Computed values

| Crystal | Space group | System | Theory | Result |
|---|---|---|---|---|
| orthorhombic Rb$_2$LiVTe$_4$ | Fddd | - | r2SCAN+rVV10 | ⟨q$_{Bader}$⟩(Rb) 0.80 e; ⟨q$_{Bader}$⟩(Li) 0.87 e; ⟨q$_{Bader}$⟩(V) 1.16 e; ⟨q$_{Bader}$⟩(Te) -0.91 e |
| rhombohedral LaMgCu$_4$Al$_2$ | R-3m | - | r²SCAN | worst-axis ρ$_{0λ}$ 18.3 ×10⁻¹⁶ Ω m² |
| tetragonal Rb$_2$CuCdF$_6$ | P4/mmm | - | HSE | theoretical smallest valence-to-conduction band separation at the same k-point 3.89 eV |
| rhombohedral Cr$_2$Fe$_3$Ge$_2$ | R3m | - | r²SCAN | modulus of rigidity 56.0 GPa; Young's modulus (Y) 145 GPa; Poisson's coefficient ν 0.29; density ρ 7.41 g/cm^3; bulk modulus 113 GPa; elastic anisotropy (universal index) 2.6 |
| monoclinic Sn$_6$TeSe$_3$S$_2$ | C2/m | 119Sn Mössbauer parameters | r2SCAN+rVV10 | average isomer shift relative to CaSnO$_3$ or SnO$_2$ 3.48 mm/s |
| triclinic AgBi$_2$Cl$_8$ | P-1 | - | r2SCAN+rVV10 | m$_e$* along [1−10] 3.0 m₀ |
| monoclinic Tl$_3$MnSn$_2$Se$_6$ | C2/m | - | r2SCAN+rVV10 | electric field gradient V$_{zz}$ at Mn -0.43 ×10²¹ V/m²; manganese electric field gradient (EFG) asymmetry parameter 0.05; magnitude of C$_Q$(Mn) 3.46 MHz; max. NQR freq. (Mn) 1.04 MHz; electric field gradient V$_{zz}$ at Sn 1.22 ×10²¹ V/m²; tin electric field gradient (EFG) asymmetry parameter 0.15 |
| monoclinic LaPd$_8$P$_2$ | C2/m | - | r²SCAN | shortest Pd–P distance 2.27 Å; shortest La–Pd distance 3.15 Å |